DFT results

Formula, Symmetry, Functional, E_form [eV atom⁻¹]
Sm2Co3Al9, Cmcm, GGA-PBE, -0.54
Ag5In3Sn4, Pmm2, GGA-PBEsol, 0.03
TiSi3C4, P3m1, GGA-PBEsol, -0.18
ScSn2BiO6, P4/mmm, RPBE, -1.26
ordered Cd0.2Hg0.8S, R3m, PET-MAD-S 1.6 (machine-learned potential), -0.35
FeNiAsBr, P3m1, GGA-PBEsol, -0.02
Eu6AgIn intermetallic, P-6m2, GGA-PBEsol, -0.20
Cu3CSe, Amm2, PET-MAD-S 1.6 (machine-learned potential), 0.51